DFT results

Calculations on an H atom (neighbours Zn at 1.66 Å (which has 3 O), Zn at 1.66 Å (3 O); nearest O at 2.66 and 2.76 Å) at an O vacancy holding one H (charge -1; as H on metal; the missing O was bonded to 1 In and 3 Zn; nearest metals In at 1.6 Å, In at 1.8 Å, Zn at 2.0 Å, Zn at 3.6 Å and In at 3.9 Å) in a-InGaZnO₄ cooled at a rate of 270 × 10¹² K/s with DFT (r2SCAN) (remark: such values missed their lab check, which had only other elements; a learned potential made the glass; metals trap two of the electrons, and in HSE06 such forms are almost never as stable as charge +1; includes a lasting rearrangement of the glass) yield a ²H quadrupole coupling constant C_Q of 0.065 MHz and an electric field gradient asymmetry parameter of 0.47.

With DFT (PBEsol), we obtain for randomly located carbon interstitial defects (C_i) in Ta (elemental tantalum) [Im3̄m] (defect-to-lattice-site ratio 12.0:100) a ρ of 16.4 g/cm3 and a volume change relative to the perfect crystal with the same number of lattice sites (uncertainty at least 0.5 percentage points) of 5.6 %.

With r2SCAN+rVV10, we obtain for the reaction Al-O + H2O → Al-OH + H-O of one molecule with one Al-O bond in Al₂SiO₅ with an amorphous structure (lowest value found among bonds of this type) (remark: this method missed its lab check on reaction energies; a learned potential made the glass; the search is unsure in glasses with a metal; the attacked bond doesn't fully break) an energy change on reaction, starting from the free gas and the gas-free glass (negative when favoured) of -1.88 eV.

With r2SCAN+rVV10, we obtain for the reaction O-H* + HfCp2Me2 → O-Hf(C5H5)2Me* + CH4 (HfCp2Me2 = bis(cyclopentadienyl)dimethylhafnium) at a full inhibitor layer of acetic acid (bound by AcOH + OH* → C2H3O2* + H2O; 6.7 per nm²), less one molecule per cell, on amorphous HfO₂ with 6.7 OH/nm² (1.19 nm² of surface per supercell) (remark: a surface atom is drawn up, over an unknown barrier; an unconfirmed saddle; one patch of a glass that a learned potential made) a Bader charge of the reacting O atom at the transition state of -1.28 e, a Bader charge of the reacting H atom at the transition state of 0.46 e, a Bader charge of the reacting Hf atom at the transition state of 2.25 e and a Bader charge of the reacting C atom at the transition state of -0.40 e.